Calculated properties

When gaseous Mo(acac)3⁻ (triplet, anion of: tris(acetylacetonato)molybdenum) is calculated with r2SCAN-D4//ωB97X-D3(BJ), the change in electronic energy from triplet to quintet is 0.58 eV.